Computed values

Task: estimate the DFT-LDA result for CH7P7O4 (Pc) (remark: doubtful).
Answer: harmonic mean of the directional hole effective masses 1.469 m_0

Task: estimate the sX-LDA result for C6H14F2N2O10Sn2 (P-1) (remark: doubtful).
Answer: harmonic mean of the directional hole effective masses 2.739 m_0

Task: estimate the PBEsol+D3 result for wurtzite-kesterite ZnAg2SiS4 (at 6 GPa).
Answer: harmonic mean of the directional hole effective masses 0.799 m_0

Q: What does rev-vdW-DF2 give for TiP2O6F2 (P-3) (remark: doubtful)?
A: The harmonic mean of the directional hole effective masses is 3.853 m_0.

Q: What does MGGAC give for CdBe4Te5 (I-4m2)?
A: The harmonic mean of the directional hole effective masses is 0.421 m_0 and the median of the optical transition energies is 6.066 eV.

Q: What does GGA-PBEsol give for WO3 (P-421m) (remark: doubtful)?
A: The harmonic mean of the directional hole effective masses is 1.680 m_0.

Task: estimate the r2SCAN+rVV10 result for PbC2O4 (C2/c) (remark: doubtful).
Answer: harmonic mean of the directional hole effective masses 1.712 m_0

Q: What does GGA-PBEsol give for tetragonal SrSnO3 (I4/mcm) (-3.6% uniaxial strain along [110], other dimensions held) (remark: doubtful)?
A: The harmonic mean of the directional hole effective masses is 1.565 m_0.

Q: What does SG4 give for CsRbCu4Cl4I2 (Pm) (remark: doubtful)?
A: The harmonic mean of the directional hole effective masses is 2.648 m_0.

Task: estimate the GLLB-SC result for Mg2SeS (P-4m2) (remark: doubtful).
Answer: harmonic mean of the directional hole effective masses 0.752 m_0

Q: What does GGA-PBEsol give for Li3SbSSe3 (R3m) (remark: doubtful)?
A: The harmonic mean of the directional hole effective masses is 1.603 m_0.

Task: estimate the MS2 result for TiHfO4 (P-4m2) (on the lattice of HfSnO4).
Answer: harmonic mean of the directional hole effective masses 1.530 m_0